Simulation summary

According to r2SCAN+rVV10, Ir_Cd in cadmium telluride (CdTe) (remark: this charge state isn't settled) has a distance from the Ir atom to its nearest neighbour, Te (charge +1) of 2.58 Å and a displacement of the Ir atom from the lattice site (charge +1) of 0.26 Å.